According to HISS, V_O defect in amorphous In-Si oxide, In/Si = 14/1 (remark: a learned potential made the glass; leaves out levels buried in the valence band; some of its traps are shallow in r2SCAN, and may ionise in a larger cell) has a standard deviation across sites of the occupied Kohn–Sham defect state energy, in the 0 charge state of 0.59 eV.

According to HSE06, an O vacancy holding one H in amorphous In-Ga-Sn oxide (In:Ga:Sn = 4:1:1) (remark: a learned potential made the glass; not checked against measurements; leaves out levels buried in the valence band; some of its traps are shallow in r2SCAN, and may ionise in a larger cell) has a standard deviation across sites of the occupied Kohn–Sham defect state energy, in the -1 charge state of 0.32 eV.